compound; symmetry; case; method; remark; result
Ti₂ZnN; P6₃/mmc, #194; -; SG4; -; electronic DOS in a window of about ±0.4 eV centered on the Fermi energy 0.553 states/eV per atom
LaCuAlSi₂; I4̄m2, #119; -; r2SCAN+SOC; -; electronic DOS in a window of about ±0.4 eV centered on the Fermi energy 0.388 states/eV per atom
NiAs-type SnCu; P63/mmc; Sb substituting for Cu, 1 in 16; r2SCAN; -; electronic DOS in a window of about ±0.4 eV centered on the Fermi energy 0.344 states/eV per atom
Hf₂VS₃Se₃; P1, #1; point defect S_{Hf}⁰ (next to 4 S and 2 Se), cell size N_atoms = 36; r2SCAN+D3(BJ); -; "electronic DOS in a window of about ±0.4 eV centered on the Fermi energy 0.250 states/eV per atom; spin polarisation in the vicinity of the Fermi level 72.73 %; total spin magnetic moment of the cell 4.029 μB; largest local spin magnetic moment μ_spin 1.427 μB"
Sc4Ni3PtPd4Zn2Cd2; Fmm2; -; PBEsol; -; "electronic DOS in a window of about ±0.4 eV centered on the Fermi energy 0.498 states/eV per atom; E_mix (ref. Sc₂Pt₂Pd₂ZnCd and Sc₂Ni₂Pd₂ZnCd, both P4̄m2) 2.548 meV atom⁻¹"
Mg₁₃Co; C2/m, #12; point defect Va_{Mg}⁰ (site 1 of 5), cell size N_atoms = 28; r2SCAN+rVV10; -; electronic DOS in a window of about ±0.4 eV centered on the Fermi energy 0.419 states/eV per atom
Zr3InC; Pm-3m; -; LDA; -; electronic DOS in a window of about ±0.4 eV centered on the Fermi energy 0.555 states/eV per atom
RhHg₂; P4/mmm, #123; -; PBEsol; -; electronic DOS in a window of about ±0.4 eV centered on the Fermi energy 0.414 states/eV per atom
Ca₂RhPt₃Sn₄; P4̄m2, #115; point defect Pt_{Sn}⁰ (site 2 of 3), cell size N_atoms = 30; PBEsol; -; electronic DOS in a window of about ±0.4 eV centered on the Fermi energy 0.500 states/eV per atom
MgSc₃Ni₈; Cm, #8; -; HSE06; -; electronic DOS in a window of about ±0.4 eV centered on the Fermi energy 0.502 states/eV per atom
Hg2CuTi-type Mn₂CoGe; -; point defect Zn_{Co}, dopant: Zn, 12.5%; TM; doubtful; "electronic DOS in a window of about ±0.4 eV centered on the Fermi energy 0.633 states/eV per atom; spin polarisation in the vicinity of the Fermi level 71.93 %; total spin magnetic moment of the cell 23 μB; largest local spin magnetic moment μ_spin 2.800 μB"
Sc₆PtP₂Se₃; P1̄, #2; -; r2SCAN+D3(BJ); -; electronic DOS in a window of about ±0.4 eV centered on the Fermi energy 0.469 states/eV per atom
Sr₂GaAl₇; P4̄m2, #115; point defect Va_{Al}⁰ (site 4 of 5), cell size N_atoms = 40; r2SCAN; -; electronic DOS in a window of about ±0.4 eV centered on the Fermi energy 0.273 states/eV per atom
TaIrAl; P6̄2m, #189; point defect Ir_{Al}⁰, cell size N_atoms = 27; HSE06; -; electronic DOS in a window of about ±0.4 eV centered on the Fermi energy 0.279 states/eV per atom
FeCoPt₂O₆; Cmmm, #65; -; r2SCAN; doubtful; "electronic DOS in a window of about ±0.4 eV centered on the Fermi energy 0.298 states/eV per atom; E_mix (ref. CoPtO₃ and FePtO₃, both Cmmm) -17.50 meV atom⁻¹"
MgRh₄Ge₆; I4̄2m, #121; -; rMS-RPBEl; -; electronic DOS in a window of about ±0.4 eV centered on the Fermi energy 0.225 states/eV per atom